Calculated properties

Ir(111) with a quarter monolayer of O adsorbed at fcc hollows in a (2×2) pattern, surface Ir atom (bonded to 9 Ir, and to Cl of the adsorbate; 1.2 Å below the adsorbate-free surface's top heavy atom) beside reacted HCl (split into Cl (on Ir) and H (on Ir)), coverage 0.98 per nm²; PBEsol ΔSCF on r²SCAN+rVV10 geometries (remark: other products may be lower); Ir 4f7/2 binding energy (referenced to the Fermi level, calibrated to one measured line): 60.60 eV; binding energy offset of the iridium 4f7/2 photoemission peak from the substrate's own peak: -0.20 eV